Calculated properties

Q: What does DD-PBE0 on r2SCAN geometries give for an extra W atom in hydrogenated amorphous silicon carbonitride (SiCN:H) with 21% H (charge 0, mean over cells) (remark: not checked against measurements; the glass is a bond-switching model; the guest binds to a flaw of the glass in some cells; a lower path may be missing; the glass settles at the lowest site, which raises the barrier)?
A: The barrier to migrate 10 Å from its lowest site is 5.44 eV.

Task: estimate the DFT-HSE06 result for C on Si's site with added H near the interface of Si3N4 on Si(001) (3.8 Å into the Si from interface 1) (remark: one site in one model).
Answer: net spin moment (charge state 0) 1 μB and largest Hirshfeld spin of one atom, on Si (charge state 0) 0.23 μB